Simulation summary

crystal  case  theory  remark  NQCC C_Q for ¹⁷O [MHz]
amorphous InGaZnO4 of low density (5.53 g/cm³)  O atom (bonded to 1 In, 1 Ga and 1 Zn; to 2 In, 1 Ga and 1 Zn without the defect; 2.94 Å from the defect) at an O vacancy holding one H (charge +1; as H on metal; the missing O was bonded to 1 In and 2 Ga; nearest metals Ga at 1.7 Å, In at 2.2 Å, Ga at 2.5 Å, Zn at 3.0 Å and Ga at 3.5 Å)  LAK on r²SCAN geometries  such values missed their lab check; a learned potential made the glass  3.56